First-principles data

compound; space group; system; method; result
SiO2 (silicon dioxide); I-42d, tetragonal; bismuth replacing silicon, 1-in-16 replacement; r2SCAN; "total spin moment per cell 1 Bohr magnetons; highest spin magnetic moment among all atomic sites 0.171 Bohr magnetons"
In2AlPAs2; I-4m2; (100) surface, 4.2 Å film; HSE06; "mean nearest-neighbour distance 2.453 angstrom; vertical distance between the film's topmost and bottommost nuclei 3.401 angstrom; separation of the closest pair of atoms 2.393 angstrom"
HfN4Nb2V; P3m1, trigonal; neutral vacant nitrogen site (next to 3 Hf and 3 Nb), 32 atoms per supercell; r2SCAN; "avg. 1NN radial relaxation around the defect (+ outward, − inward) 0.002 angstrom; largest displacement magnitude among host-lattice atoms 0.029 angstrom"
Ni3Cu3Al2; P3m1; Pd substituting for Ni (next to 12 Ni), 8.33% Pd; r2SCAN; "density of states within about 0.4 eV of the Fermi energy 0.638 states/eV per atom; spin polarisation in the vicinity of the Fermi level -45.75 %; total spin moment per cell 5.717 Bohr magnetons; highest spin magnetic moment among all atomic sites 0.803 Bohr magnetons"